We ran PBE0-D3(BJ) on the gas-phase reaction Pd(PF3)3 → Pd(PF3)2 + PF3 and found that its interatomic distance from palladium to the phosphorus atom of the leaving ligand in the reactant is 2.248 Å, its total bond order to the leaving ligand (Wiberg-Mayer analysis) is 0.54, its relaxed bond stiffness (inverse compliance) of the bond being cleaved is 145 N/m, its total Bader charge of the departing ligand in the reactant complex is 0.05 e and its electronic dissociation energy to unrelaxed fragments is 130 kJ/mol.
When the gas-phase reaction Pd(PMe3)2 → Pd(PMe3) + PMe3 is calculated with PBE0-D3(BJ), the interatomic distance from palladium to the phosphorus atom of the leaving ligand in the reactant is 2.260 Å, the total bond order to the leaving ligand (Wiberg-Mayer analysis) is 0.55, the relaxed bond stiffness (inverse compliance) of the bond being cleaved is 147 N/m, the total Bader charge of the departing ligand in the reactant complex is 0.18 e and the electronic dissociation energy to unrelaxed fragments is 173 kJ/mol.